Simulation summary

Calculations on Ru2Si (space group Pnma) with PBEsol + defect scattering theory (remark: not checked against measurements) yield a residual resistivity per at.% excess Ru in the dilute limit, with Ru_Si antisite defects of 42.2 μΩ·cm and a dilute-limit defect resistivity per at.% of excess Si, compensated by Si antisites on the Ru 4c site whose nearest neighbour is Si, 2.45 Å away of 50.5 μΩ·cm.